Calculated properties

BaNb2O6 (barium metaniobate) in Pbam, No. 55, hydrogen interstitial defect (H_i)
functional: derived from HSE06, and from the study of a defect (r²SCAN, against HSE06's band edges)
formation energy of H⁺ at hydrogen's donor level: 1.64 eV